1. Y6FeTe2 [P-62m]: r2SCAN+rVV10 log-log slope of magnetic moment versus volume 0.53, bulk modulus B 58.9 GPa
2. NiZr$_{2}$Sc [P4mm, no. 99]: DFT-r2SCAN log-log slope of magnetic moment versus volume 5.62, bulk modulus B 84.2 GPa
3. Ni$_{6}$CoSb [P4/mmm, no. 123]: DFT-r2SCAN log-log slope of magnetic moment versus volume 0.79, bulk modulus B 195 GPa
4. La3Fe2Si7 [Cmmm]: DFT-r2SCAN log-log slope of magnetic moment versus volume 2.90, bulk modulus B 91.7 GPa
5. Tl$_{3}$Nd$_{5}$ [I4/mcm, no. 140]: DFT-r2SCAN (remark: 4f moments left out) log-log slope of magnetic moment versus volume 5.19, bulk modulus B 47.0 GPa
6. HfCoC [P-62m]: DFT-r2SCAN log-log slope of magnetic moment versus volume 1.24, bulk modulus B 250 GPa
7. Ga$_{2}$Mn$_{3}$Dy$_{3}$Si [P$\bar{6}$2m, no. 189]: DFT-r2SCAN (remark: 4f moments left out) log-log slope of magnetic moment versus volume 0.51, bulk modulus B 77.9 GPa
8. Mg$_{3}$Ca$_{3}$Sr$_{2}$ [Immm, no. 71]: DFT-r2SCAN log-log slope of magnetic moment versus volume 0.07, bulk modulus B 18.9 GPa